Simulation summary

With r2SCAN meta-GGA, we obtain for Ga on Sn's site in rutile SnO2 (P42/mnm) (charge -1) (remark: such values missed their lab check, which had only other elements) a Sn 3d binding-energy shift from the defect-free crystal in the initial-state approximation (average of 2 atoms 3.1 Å from the defect center) of -0.44 eV and a Sn 3d binding-energy shift from the defect-free crystal in the initial-state approximation (average of 3 atoms 3.7 Å from the defect center) of -0.34 eV.